Computed values

Q: What does TASK give for an O monovacancy near the interface of ZnO(11-20) capped with amorphous Al2O3 (interface 2, depth 0.8 Å into a-Al2O3, CN(Al) = 2, CN(Zn) = 1) (remark: one site in one model; includes a wider rearrangement of the stack; not converged with the cell's size; a lower structure may be missing; the same calculation in HSE06 missed its lab check)?
A: The Et − Ev (+2/0), ZnO is 1.92 eV.